Calculated properties

[M11-L] orthorhombic GaAl₂P₃ [Immm]: theoretical band gap = 0.00 eV
[HSE06+D3(BJ)] monoclinic AgAuS₂ [C2/m] (remark: without LO-TO splitting): ω_max(Γ) = 350 1/cm
[mBEEF] monoclinic Pb₂CdS₂Se [Cm], +2% isotropic strain within the (001) plane: energy difference ΔE with respect to the unstrained lattice = 2.951 meV per atom, average in-plane stress (tensile positive) = 0.882 GPa
[DFT-PBEsol] orthorhombic Al₄P₃Sb [Amm2], -3.6% uniaxial strain parallel to [100]: energy difference ΔE with respect to the unstrained lattice = 10.03 meV per atom, tension-positive uniaxial stress = -3.967 GPa
[M08-SO] cubic AlN [F4̄3m], +3.6% shear deformation between [001] and [110]: theoretical band gap = 7.06 eV; vs experimental value: unstrained AlN (zincblende, F-43m): band gap = 5.34 eV
[SCAN0] monoclinic Cs₂KRbPt₂C₄ [Cm], -2% isotropic strain within the (010) plane: theoretical minimum direct band gap = 2.438 eV
[SevenNet-l3i5 (machine-learned potential)] monoclinic Bi₄As₂SeS₃ [Cm]: incompressibility = 18 GPa
[DFT-r2SCAN] orthorhombic Ag₃Al₅ [Fmm2] (remark: doubtful): DOS within ~0.2 eV of E_F = 0.340 states/eV per atom
[DFT-PBEsol] monoclinic LaBiO₄ [C2/c] (remark: doubtful): average electronic part of the relative permittivity = 5.796, mean long-wavelength refractive index = 2.407
[optB88-vdW] tetragonal V₂RhSi₂ [P4/mbm], at the lattice parameters of Ti₂RhSi₂: theoretical band gap = 0.00 eV
[SevenNet-l3i5 (machine-learned potential)] tetragonal CaYZn [I4mm]: volume = 28.3 Å3/atom
[r2SCAN+rVV10] MnCoNi10 [C2/m]: total magnetic moment per atom = 1.06 μB per atom